Computed values

Crystal	Symmetry	System	measured	Functional	Binding energy of the lowest direct exciton [eV]	Energy of the lowest bright exciton [eV]	Refractive index at 589 nm with excitons
ferroelectric LiNbO3	R3c	+1.2% shear strain between [0001] and [1-100]	unstrained LiNbO3 (R3c): refractive index 2.2 (average index)	HSE06+BSE	0.647	4.585	2.363